First-principles data

LuPb₂ (No. 139) was studied in r2SCAN meta-GGA, where its N(EF) equals 0.86 per eV per atom.

Within r2SCAN meta-GGA, LaNiAu (No. 12) is found to have a N(EF) of 0.65 per eV per atom.

Within r2SCAN meta-GGA, Pd₄CuSn (No. 12) is found to have a N(EF) of 0.39 per eV per atom.

Within r2SCAN meta-GGA, YAgPb (No. 189) is found to have a N(EF) of 0.13 per eV per atom.

Within r2SCAN meta-GGA, double perovskite Ba₂YReO₆ is found to have a N(EF) of 0.40 per eV per atom.

CoNiP (No. 62) was studied in r2SCAN meta-GGA, where its N(EF) equals 0.31 per eV per atom.

ScNi₇ (No. 187) was studied in r2SCAN meta-GGA, where its N(EF) equals 1.31 per eV per atom.

Mn2S3 (C2/m) was studied in r2SCAN meta-GGA, where its N(EF) equals 0.26 per eV per atom.

Hf₆Si₂P (No. 189) was studied in r2SCAN meta-GGA, where its N(EF) equals 0.22 per eV per atom.

Within r2SCAN meta-GGA, La₂AlSn₂ (No. 71) is found to have a N(EF) of 0.39 per eV per atom.

Within r2SCAN meta-GGA, Zr₃NiIr₂In₂Al (No. 38) is found to have a N(EF) of 0.41 per eV per atom.

ScWB₃ (No. 63) was studied in r2SCAN meta-GGA, where its N(EF) equals 0.16 per eV per atom.

quaternary Heusler CrFeCoGa (F-43m) was studied in r2SCAN meta-GGA, where its N(EF) equals 0.33 per eV per atom.

Pt₂NbGe (No. 51) was studied in r2SCAN meta-GGA, where its N(EF) equals 0.56 per eV per atom.

Within r2SCAN meta-GGA, TiZn₂Si (No. 123) is found to have a N(EF) of 0.26 per eV per atom.

Within r2SCAN meta-GGA, Gd₃MgPdCd₂Ga₂ (No. 38) is found to have a N(EF) of 0.51 per eV per atom.

Within r2SCAN+rVV10, La₄BiAsTe₂ (No. 10) is found to have a N(EF) of 0.47 per eV per atom.

Within r2SCAN meta-GGA, HfZrTiNi₃PdAs₄ (No. 6) is found to have a N(EF) of 0.18 per eV per atom.

Within r2SCAN meta-GGA, Zn₂Ga₂Bi (No. 139) is found to have a N(EF) of 0.33 per eV per atom.

Y2Ni4ZnP3 (P-4m2) was studied in r2SCAN meta-GGA, where its N(EF) equals 0.43 per eV per atom.

Within r2SCAN meta-GGA, La₂RhPtGe₄ (No. 38) is found to have a N(EF) of 0.43 per eV per atom.

BaAg2Ga5 (Immm) was studied in r2SCAN meta-GGA, where its N(EF) equals 0.33 per eV per atom.

Within r2SCAN meta-GGA, CaNb₂Ru₃ (No. 123) is found to have a N(EF) of 0.32 per eV per atom.

V₂W₄Mo₃ (No. 164) was studied in r2SCAN meta-GGA, where its N(EF) equals 0.44 per eV per atom.

NaCeIrH₆ (No. 216) was studied in r2SCAN meta-GGA, where its N(EF) equals 0.37 per eV per atom.

AgZn₆Al₃ (No. 164) was studied in r2SCAN meta-GGA, where its N(EF) equals 0.25 per eV per atom.

HfIrGa (No. 189) was studied in r2SCAN meta-GGA, where its N(EF) equals 0.31 per eV per atom.

LaY₃Co (No. 221) was studied in r2SCAN meta-GGA, where its N(EF) equals 1.17 per eV per atom.

Mg2Al3 (R-3m) was studied in r2SCAN meta-GGA, where its N(EF) equals 0.35 per eV per atom.

Within r2SCAN meta-GGA, Ca₄PdPt (No. 123) is found to have a N(EF) of 0.28 per eV per atom.

Within r2SCAN meta-GGA, Ti₂Nb₂Ir (No. 139) is found to have a N(EF) of 0.80 per eV per atom.

Within r2SCAN meta-GGA, Y₂MnAlC (No. 123) is found to have a N(EF) of 0.39 per eV per atom.